Sn₂AsI (No. 166)
functional: PET-MAD-S 1.6 (machine-learned potential)
frequency of the lowest Γ-point optical mode (negative values denote imaginary frequencies): 44.18 cm-1

InGaO₃ (No. 161)
functional: DFT-LDA
computed VBM–CBM gap: 1.97 eV
measured: InGaO3 (β-Ga2O3 type, C2/m): band gap 3.3 eV (approximate)

NaLiNb₂O₆ (No. 146), point defect F(O) (3-fold site), 1/24 substitution
functional: GGA-PBEsol
lattice parameter a: 5.355 Å
cell parameter along the c axis: 13.78 Å
avg. dopant–NN distance (3 neighbors): 2.218 Å
relative variation of the volume per atom: 0.767 %

fcc iron (001) surface (No. 225), 7.0 Å thick
functional: GGA-PBE
remark: not the ground state
mean nearest-neighbour distance: 2.463 Å
minimum nearest-neighbour distance: 2.463 Å

SnSiO₄ (No. 65), point defect Sb(Si), 1/4 substitution
functional: GGA-PBEsol
ΔE_sub: 4.53 eV

Pb₄SO₃, free-standing 2D crystal
functional: GGA-PBE
VBM depth below vacuum: 4.11 eV

zinc sulphate (100) surface (No. 82), 5.0 Å thick
functional: GGA-PBE
computed lowest direct bandgap: 4.327 eV

cubic strontium hafnate, neutral point defect V(Hf), 40-atom supercell
functional: DFT-LDA
total spin moment m_s of the cell: 2.069 Bohr magnetons
maximum spin magnetic moment on a single atom: 0.390 Bohr magnetons